formula & space group & system & theory & N(E) within ~0.4 eV of E$_{F}$ [states/eV per atom] & degree of spin polarisation around E$_{F}$ [%] & total spin magnetic moment of the cell [μB] & highest spin moment of any atom [μB] \\
\hline
Al$_{3}$Ni$_{2}$Mn & No. 123 & substitutional Tl impurity at the Al site (TlAl) (13-fold site), 1 in every 12 substituted & DFT (LDA) & 0.508 & -4.15 & 11.03 & 2.979 \\